Calculated properties

Q: What does r²SCAN give for SiO2 [P41212] (α-cristobalite structure, in shear on (001) along [010], other stresses relaxed)?
A: The distance between the Si-O neighbours that the load stretches most (at 5.2% shear strain) is 1.624 Å, the distance between the Si-O neighbours that the load stretches most (at 6.1% shear strain) is 1.625 Å and the distance between the Si-O neighbours that the load stretches most (at 6.6% shear strain) is 1.625 Å.